Crystal, Symmetry, Theory, Result
monoclinic Rb₂Sn₂(NH₃), #14, "an optimally tuned hybrid (PBE-based, with a spin-orbit correction)", calculated band gap indirectness (E_dir − Eg) from the optimally tuned hybrid 0.02 eV
orthorhombic Ba₂Sc₂O₅, #55, "an optimally tuned hybrid (PBE-based, with a spin-orbit correction)", calculated band gap indirectness (E_dir − Eg) from the optimally tuned hybrid 0.15 eV
chalcopyrite AgGaTe₂, -, "an optimally tuned hybrid (PBE-based, with a spin-orbit correction)", calculated band gap indirectness (E_dir − Eg) from the optimally tuned hybrid 0.00 eV
monoclinic CaAsS₃, #14, "an optimally tuned hybrid (PBE-based, with a spin-orbit correction)", calculated band gap indirectness (E_dir − Eg) from the optimally tuned hybrid 0.16 eV
eulytite-type Bi₄Ge₃O₁₂, -, "an optimally tuned hybrid (PBE-based, with a spin-orbit correction)", calculated band gap indirectness (E_dir − Eg) from the optimally tuned hybrid 0.05 eV
Li2HfSe2S, Immm, "an optimally tuned hybrid (PBE-based, with a spin-orbit correction)", calculated band gap indirectness (E_dir − Eg) from the optimally tuned hybrid 0.49 eV
chalcopyrite In₀.₅Ga₀.₅P, -, "an optimally tuned hybrid (PBE-based, with a spin-orbit correction)", calculated band gap indirectness (E_dir − Eg) from the optimally tuned hybrid 0.00 eV
tetragonal Li₇O₂BrCl₂, #139, "an optimally tuned hybrid (PBE-based, with a spin-orbit correction)", calculated band gap indirectness (E_dir − Eg) from the optimally tuned hybrid 0.26 eV
Cu2GaAlS4, I-4, "an optimally tuned hybrid (PBE-based, with a spin-orbit correction)", calculated band gap indirectness (E_dir − Eg) from the optimally tuned hybrid 0.00 eV
RbAlI3, P21/c, "an optimally tuned hybrid (PBE-based, with a spin-orbit correction)", calculated band gap indirectness (E_dir − Eg) from the optimally tuned hybrid 0.15 eV
GaAl2Te3, C2/m, "an optimally tuned hybrid (PBE-based, with a spin-orbit correction)", calculated band gap indirectness (E_dir − Eg) from the optimally tuned hybrid 0.11 eV
β-Ge3N4, P63/m, "an optimally tuned hybrid (PBE-based, with a spin-orbit correction)", calculated band gap indirectness (E_dir − Eg) from the optimally tuned hybrid 0.00 eV
monoclinic ordered AgInTe₀.₅S₁.₅, #5, "an optimally tuned hybrid (PBE-based, with a spin-orbit correction)", calculated band gap indirectness (E_dir − Eg) from the optimally tuned hybrid 0.00 eV
monoclinic WO₃, #14, "an optimally tuned hybrid (PBE-based, with a spin-orbit correction)", calculated band gap indirectness (E_dir − Eg) from the optimally tuned hybrid 0.00 eV
monoclinic HgZn₂Te₃, #9, "an optimally tuned hybrid (PBE-based, with a spin-orbit correction)", calculated band gap indirectness (E_dir − Eg) from the optimally tuned hybrid 0.00 eV
monoclinic K₂ZnBr₄, #11, "an optimally tuned hybrid (PBE-based, with a spin-orbit correction)", calculated band gap indirectness (E_dir − Eg) from the optimally tuned hybrid 0.00 eV
wurtsalt ZnZrN₂, -, "an optimally tuned hybrid (PBE-based, with a spin-orbit correction)", calculated band gap indirectness (E_dir − Eg) from the optimally tuned hybrid 0.69 eV
anti-K2NiF4-type Ca₄Sb₂O, -, "an optimally tuned hybrid (PBE-based, with a spin-orbit correction)", calculated band gap indirectness (E_dir − Eg) from the optimally tuned hybrid 0.31 eV
trigonal SrMg₂N₂, #164, "an optimally tuned hybrid (PBE-based, with a spin-orbit correction)", calculated band gap indirectness (E_dir − Eg) from the optimally tuned hybrid 0.00 eV
tetragonal ordered Ga₀.₇₅Al₀.₂₅P, #121, "an optimally tuned hybrid (PBE-based, with a spin-orbit correction)", calculated band gap indirectness (E_dir − Eg) from the optimally tuned hybrid 0.02 eV
CaTa4O11, P6322, "an optimally tuned hybrid (PBE-based, with a spin-orbit correction)", calculated band gap indirectness (E_dir − Eg) from the optimally tuned hybrid 0.16 eV
monoclinic Cu₂HfSe₃, #12, "an optimally tuned hybrid (PBE-based, with a spin-orbit correction)", calculated band gap indirectness (E_dir − Eg) from the optimally tuned hybrid 0.26 eV
monticellite (CaMgSiO4), Pnma, an optimally tuned hybrid (PBE-based), calculated band gap indirectness (E_dir − Eg) from the optimally tuned hybrid 0.00 eV; tuned short-range Fock exchange fraction α 35.5 %; spatial spread of the Wannier orbital on which the hybrid functional is tuned 1.13 Å²
orthorhombic Ba₃ZnO₄, #62, "an optimally tuned hybrid (PBE-based, with a spin-orbit correction)", calculated band gap indirectness (E_dir − Eg) from the optimally tuned hybrid 0.00 eV